DFT results

formula, symmetry, case, functional, remark, result
Al, Fm-3m, Pt on Al's site, GGA-PBEsol, this method missed its lab check, "V_rel -6.9 Å^3; strain derivative of the formation energy under tensile biaxial strain in the (111) plane 39 meV/%; dE_f/dε (uniaxial stress ∥ [100], tensile ε > 0) 11 meV/%"
CH3CH2O adsorbed on Ru(0001), -, -, rev-vdW-DF2, -, "sum of net atomic Bader charges over the adsorbate -0.46 e; work-function difference between the surface with and without the adsorbate, one adsorbate per 1.02 nm² -0.72 eV; highest adsorbate normal-mode frequency (harmonic approximation) 3012 cm-1"
reaction Ni(iPr-amd)* → Ni* + iPr-amd* on Ni-terminated δ-Ni2Si(100) (axes b < a < c), -, "iPr-amd: N,N'-diisopropylacetamidinate", RPBE//rev-vdW-DF2, -, barrier height from the adsorbed reactant to the transition state 0.19 eV
second transition state in the aqueous cleavage of the Si-C bond of SiF3-CH3 (a cluster model of a low-k organosilicate) by water, -, "4 further explicit waters, in pure water, associative path; at this point: H transfer", B3LYP-D4/C-PCM, -, Si–C_LG distance (LG: leaving group) 1.859 Å; magnitude of the imaginary frequency ν‡ 213 cm-1
In-Ga-O in the amorphous phase (In:Ga at. ratio 2:1), -, "In atom (with a share of the trapped electrons; neighbours O at 2.12, 2.14, 2.19, 2.36 and 2.64 Å; nearest metal In at 2.84 Å; 1.74 Å from the defect) at an O vacancy (charge 0; the missing O was bonded to 2 In and 1 Ga; nearest metals In at 1.7 Å, In at 1.7 Å, Ga at 2.6 Å, Ga at 3.1 Å and Ga at 3.3 Å)", LAK ΔSCF on r2SCAN geometries, not checked against measurements; a learned potential made the glass; it may ionize in a larger cell, indium 3d core-level binding energy minus its mean value in the film without defects -0.78 eV
"hydroxylated (-111) surface of monoclinic ZrO2, with 4.5 bridging OH groups per nm²", -, "reaction O-H* + Ru(EtCp)2 → O-Ru(EtCp)* + EtCpH (Ru(EtCp)2 = bis(ethylcyclopentadienyl)ruthenium) at a full inhibitor layer of trimethoxy(propyl)silane (bound by Si(nPr)(OMe)3 + H* → SiC5H13O2* + CH4O; 2.3 per nm²), 1.33 nm² cell, gas at 10 Pa", transition-state theory on HSE06-D3(BJ)//r2SCAN+rVV10, "not checked against measurements; from a constrained structure, not a true saddle; with estimated vibrations", kB T² d ln k/dT for the reaction from the adsorbed state at 250 °C 4.77 eV; base-10 logarithm of the unimolecular rate constant from the adsorbed state in s⁻¹ at 250 °C -33.5; log10 of the reactive sticking coefficient at 250 °C -45.3
Ge_Ta defect at a depth of 3.3 Å in N-terminated ε-TaN(10-11), -, -, rev-vdW-DF2, -, height of the germanium atom over the uppermost atoms of the pristine surface -3.38 Å; Ge off-centering distance 0.08 Å; distance between Ge and the closest N atom 2.09 Å; net charge on germanium (Bader partitioning) 0.53 e; maximum displacement of the host atoms 0.20 Å
"Ce:ZrO2 in the antipolar Pbca phase, 6.25 cation% Ce", -, "clamped to the polar phase's (001) plane at -2% biaxial strain, in its own lowest orientation, one quasi-random Zr30Ce2O64 cell", r2SCAN+rVV10, -, average Bader charge per Ce atom 2.41 e; average Bader charge per Zr atom 2.69 e; average Bader charge per O atom -1.34 e
amorphous In-Ga oxide (In:Ga = 1:5), -, "Ga atom (neighbours O at 1.80, 1.85 and 1.93 Å; H at 1.59 Å; nearest metal Ga at 2.72 Å; 1.59 Å from the defect) at an O vacancy holding one H (charge +1; as H on metal; the missing O was bonded to 3 Ga; nearest metals Ga at 1.8 Å, Ga at 2.2 Å, Ga at 2.3 Å, Ga at 2.8 Å and Ga at 3.4 Å)", r²SCAN, such values missed their lab check; a learned potential made the glass, ⁷¹Ga quadrupole coupling constant (C_Q) -22.8 MHz; quadrupole asymmetry parameter η 0.70
wurtzite-type AlN with lithium substituted on 8.33% and silicon on 16.7% of the cation sites, -, "stress-free, one quasi-random Al36Si8Li4N48 cell", r2SCAN+rVV10, this method missed its lab check, ε∞ perpendicular to c 4.23; εzz^∞ (z ∥ c) 4.39
amorphous InGaZnO4 (cooled at 3 K/ps), -, "O atom (neighbours In at 2.19 Å (which has 4 O), In at 2.20 Å (5 O), In at 2.22 Å (5 O), In at 2.30 Å (6 O); 2.65 Å from the defect) at an O vacancy holding one H (charge +1; as H on metal; the missing O was bonded to 2 In and 1 Zn; nearest metals Zn at 1.8 Å, In at 2.1 Å, In at 2.1 Å, Ga at 3.3 Å and Zn at 3.5 Å)", r²SCAN, "not checked against measurements; a learned potential made the glass; without the cell's charged background, about 0.2 eV higher per unit of positive charge; with the core hole its sign may differ", O 1s XPS binding energy shift (initial-state approximation) referenced to the mean of all O sites in the defect-free film 0.52 eV; change in the atom's initial-state O 1s binding energy on introducing the defect 0.50 eV
amorphous InGaZnO_x (In/Ga/Zn molar ratio 1/1/2), -, "In atom (bonded to 5 O; to 6 O without the defect; 2.34 Å from the defect) at an O vacancy (charge 0; the missing O was bonded to 2 In and 2 Zn; nearest metals Zn at 1.7 Å, In at 1.7 Å, In at 2.3 Å, Zn at 3.0 Å and Ga at 3.5 Å)", HSE06 on r2SCAN geometries, "such values missed their lab check, which had only other elements; a learned potential made the glass; the structure isn't a minimum in HSE06", QCC C_Q for In-115 -247 MHz
"Zr(NEtMe)4 adsorbed on Si(100)-(2×1), with one H on each dimer atom", -, "coverage 0.42 per nm², intact", r2SCAN+rVV10, not checked against measurements, ΔE_ads (negative means binding) -0.71 eV
Ta located at the Σ5 (001) twist grain boundary of fcc Rh, -, "substituting on the most open Rh site, one solute atom per 0.72 nm²", r²SCAN, this method missed its lab check, "solute binding energy relative to a substitutional site in bulk Rh, negative if bound 0.04 eV"
*CH3C(O)O → *CH2C(O)O + *H over Mo(110), -, -, RPBE//rev-vdW-DF2, -, barrier height from the adsorbed reactant to the transition state 0.81 eV
the reaction cyclo[CH2CH2CHCHCH]* → CpH* + H* on Ni(111), -, -, harmonic transition-state theory on rev-vdW-DF2, this method missed its lab check on barriers, "log10(kf/s⁻¹) at 200 °C 10.3; log10(kf/s⁻¹) at 300 °C 10.7; log10(kf/s⁻¹) at 400 °C 11.0; log₁₀(k_−1/s⁻¹), reverse step, per site with θ = 1 for each reacting adsorbate, T = 300 °C 7.4"